Task: estimate the HSE06 with spin-orbit coupling result for CdAlSbTe [R3m].
Answer: linear coefficient of the conduction edge's spin splitting in HSE06 0.15 eV Å, share of Rashba's pattern in the conduction edge's spins in HSE06 100 %, share of the conduction edge's spins on one axis in HSE06 50 %, overall share of the conduction edge's spins on one axis in HSE06 50 %, valley splitting of the valence edge in HSE06 0.000 meV and excess of the least direct gap over the band gap with spin-orbit coupling in HSE06 0.00 eV

Q: What does HSE06 with spin-orbit coupling give for ZnIn2SnAs4 [I-42m]?
A: The linear coefficient of the conduction edge's spin splitting in HSE06 is 0.10 eV Å, the share of Rashba's pattern in the conduction edge's spins in HSE06 is 0.00 %, the share of the conduction edge's spins on one axis in HSE06 is 50 %, the overall share of the conduction edge's spins on one axis in HSE06 is 50 %, the valley splitting of the valence edge in HSE06 is 0.000 meV and the excess of the least direct gap over the band gap with spin-orbit coupling in HSE06 is 0.00 eV.

Q: What does HSE06 with spin-orbit coupling give for orthorhombic inverse perovskite Ca3GeO [Pnma]?
A: The linear coefficient of the conduction edge's spin splitting in HSE06 is 0.00 eV Å, the share of Rashba's pattern in the conduction edge's spins in HSE06 is 0.00 %, the valley splitting of the valence edge in HSE06 is 0.000 meV and the excess of the least direct gap over the band gap with spin-orbit coupling in HSE06 is 0.00 eV.